Simulation summary

Sc_Ta in ε-TaN(10-11) (N termination, site depth 0.6 Å) | rev-vdW-DF2 | height h of Sc above the top atoms of the bare surface -0.41 Å | Δr(Sc) relative to the lattice site 0.17 Å | shortest d(Sc–N) 2.07 Å | shortest d(Sc–Ta) 2.91 Å | Bader effective charge of Sc 1.62 e | maximum host-atom displacement 0.10 Å